Simulation summary

all-amorphous Al2O3-on-InGaZnO4 stack, added In atom (bonded to 5 O at 2.01 to 2.13 Å; 5.1 Å into the amorphous Al2O3 from the interface) at In on Al's site (charge 0; 5.1 Å into the amorphous Al2O3 from the interface) in a stack by HSE06 (remark: one small model of the interface) → net charge on In from ground-state IAO population analysis 1.30 e
all-amorphous Al2O3-on-InGaZn4O7 stack, In atom (bonded to 6 O at 2.04 to 2.25 Å; 2.6 Å from the defect's centre; 2.0 Å into the amorphous InGaZn4O7 from the interface) at interstitial H (charge +1; 2.1 Å into the amorphous InGaZn4O7 from the interface) in a stack by HSE06 (remark: one small model of the interface) → net charge on In from ground-state IAO population analysis 1.18 e